trigonal Al<sub>4</sub>N<sub>3</sub>P in No. 156 (under 3 GPa pressure) was studied in OFR2, where its volume equals 12.3 Å³ per atom.